When B20 RuGe (pressurized to 6 GPa) is calculated with DFT (PBEsol), the cell volume per atom is 14.0 Å³ per atom.
When orthorhombic TaAl2 (#65) is calculated with RPBE, the cell volume per atom is 16.4 Å³ per atom.